Simulation summary

With DFT (PBEsol), we obtain for ZnPt2O5 (space group Pmn21) a volume per atom of 10.8 Å³/atom. With Meep, on r2SCAN with the gap of HSE06, we obtain for pyrochlore Y2Ti2O7 (space group Fd-3m, No. 227) an ER of the wire-grid polarizer (WGP) at 193 nm of 23.1 dB and a transmittance of the wire-grid polariser at a wavelength of 193 nm of 33 %. With DFT (PBEsol), we obtain for Sc3ZnN (space group Pm-3m) a volume per atom of 16.5 Å³/atom. With DFT (r2SCAN), we obtain for ScSbSe (space group P4/nmm, No. 129) a density of 5.58 g/cm^3, an E_compound − E_competing phases of 104 meV/atom, an E_coh of 4.27 eV atom⁻¹ and a DOS(EF) of 0.40 per eV per atom. With hybrid DFT (HSE06), we obtain for Na2Tl12TiNb6O24 (space group C2/m) a calculated energy band gap of 3.30 eV. Calculations on Zn(N3)2 (space group C2) with hybrid DFT (HSE06) yield a calculated energy band gap of 5.25 eV. With r2SCAN+rVV10, we obtain for AcBi2 (space group Cmcm) a density of 10.37 g/cm^3, an E_compound − E_competing phases of 19 meV/atom, an E_coh of 3.82 eV atom⁻¹ and a DOS(EF) of 0.45 per eV per atom. With DFT (r2SCAN), we obtain for Ir3In3Ge4 (100) (space group Im-3m, No. 229) a WF of 4.24 eV. Calculations on TlCuCd2Sb2S6 (space group I-42m, No. 121) (temperature: 300) with Boltzmann equation in PET-MAD, on a structure that the potential relaxed and DFT didn't yield a MLIP-BTE ⟨κ_lat⟩ at 300 K of 0.44 W m⁻¹ K⁻¹, a lattice contribution to the thermal conductivity at 300 K, maximum over all directions (Boltzmann transport, machine-learnt potential) of 0.45 W m⁻¹ K⁻¹, a MLIP-BTE phonon thermal conductivity at 300 K, minimised over all directions of 0.41 W m⁻¹ K⁻¹, an anisotropy factor κ_lat(max)/κ_lat(min) at T = 300 K from the BTE with MLIP force constants of 1.10, a direction-averaged LTC in the isotopically pure limit at 300 K (MLP-based phonon BTE) of 0.44 W m⁻¹ K⁻¹ and an avg. phonon linewidth/frequency (300 K, BTE, ML potential) of 3.87 %. Calculations on V3GeC2 (space group P6_3/mmc, No. 194) with DFT (r2SCAN) yield a maximum local magnetic moment of 0.40 Bohr magnetons, a magnetization of 0.00 T, a modulus of the electron spin polarization P(EF) of 0.00 % and an energy gain of the FM state over the most stable alternative spin configuration of -5 meV per magnetic atom. Calculations on NiMnO3 (space group R-3, No. 148) (temperature: 300) with Boltzmann equation in PET-OMat, on a structure that the potential relaxed and DFT didn't yield a MLIP-BTE ⟨κ_lat⟩ at 300 K of 19.30 W m⁻¹ K⁻¹, a lattice contribution to the thermal conductivity at 300 K, maximum over all directions (Boltzmann transport, machine-learnt potential) of 19.98 W m⁻¹ K⁻¹, a MLIP-BTE phonon thermal conductivity at 300 K, minimised over all directions of 17.95 W m⁻¹ K⁻¹, an anisotropy factor κ_lat(max)/κ_lat(min) at T = 300 K from the BTE with MLIP force constants of 1.11, a direction-averaged LTC in the isotopically pure limit at 300 K (MLP-based phonon BTE) of 19.61 W m⁻¹ K⁻¹ and an avg. phonon linewidth/frequency (300 K, BTE, ML potential) of 1.00 %. Calculations on Tl2Si2O5 (space group Fm-3m) with G0W0 with spin-orbit coupling yield a calculated energy band gap of 5.40 eV. Calculations on Ba2Mn3GaAs4 (space group C222, No. 21) with DFT (r2SCAN) yield a calculated energy band gap of 0.00 eV. Calculations on Cd3Ga2Si2As2P2S4 (space group Pc, No. 7) with r2SCAN with the gap of HSE06, with independent particles yield a film k at 633 nm of 0.00 and a 633 nm refractive index (RI) of the film of 2.88. Calculations on Cs2Tl2NiSn2Te9 (space group Fmmm) with hybrid DFT (HSE06) yield a calculated direct band gap of 0.91 eV and a calculated fundamental gap including spin–orbit effects of 0.51 eV. Calculations on MgBe4Te4S (space group P3m1, No. 156) (carriers: holes) with a thermal average over PBEsol's bands (fitted to HSE06's, with spin-orbit coupling) yield a m*h,cond (HSE06 bands) of 0.397 m_e. Calculations on tetragonal PbTiO3 (space group P4mm, No. 99) with DFT (r2SCAN) yield a κL along a at 300 K (BTE, r2SCAN) of 6.66 W m⁻¹ K⁻¹, a lattice thermal conductivity along the b axis at 300 K (BTE, r2SCAN) of 6.66 W m⁻¹ K⁻¹, a c-axis lattice thermal conductivity at 300 K from the Boltzmann transport equation with r2SCAN of 3.69 W m⁻¹ K⁻¹, a cutoff MFP giving half of the total lattice thermal conductivity at 300 K by the BTE with the r2SCAN meta-GGA of 24.0 nm, a lattice contribution to the thermal conductivity at 300 K (directional average, single isotope per element, r2SCAN + BTE) of 5.69 W m⁻¹ K⁻¹ and a four-phonon contribution to the total scattering rate of heat-carrying phonons at 300 K (BTE, r2SCAN) of 14.0 %. In the lab, PbTiO3 (P4mm) shows a thermal conductivity of 2 W/(m K) (single crystal). With hybrid DFT (HSE06), we obtain for ordered Mg0.75Hg0.25Po (space group Pmn2_1, No. 31) a calculated direct band gap of 1.06 eV. Calculations on LaAgTi2O6 (space group R32, No. 155) with r2SCANh yield an E_form of -3.02 eV atom⁻¹. Calculations on half-Heusler NbIrGe (331) (space group F-43m, No. 216) with DFT (r2SCAN) (remark: may be polar) yield an E_surf of 2.44 J m⁻². With DFT (PBEsol), we obtain for ScPt4Sn5 (space group P-6m2, No. 187) a density of 11.13 g/cm^3, an E_compound − E_competing phases of 35 meV/atom and a DOS(EF) of 0.46 per eV per atom. With Boltzmann equation in the hybrid HSE06, we obtain for K2CN2 (space group C2/m) (temperature: 300) a HSE06 mean relative line width of the phonon modes at 300 K from the Peierls-Boltzmann equation of 8.88 %. With DFT (r2SCAN), we obtain for Li3CaSi8 (space group P-3m1) a hyperbolic bandwidth of 0.04 eV, a C* value in CIELAB colour space of 9, a CIELAB L* of 64, an a* (CIE 1976 L*a*b*) of -6, a CIE b* of -7 and a lowest of the three principal plasma energies of 3.61 eV. Calculations on Au5InSi (space group P4/mmm, No. 123) with DFT (r2SCAN) yield an E_form of -0.07 eV atom⁻¹.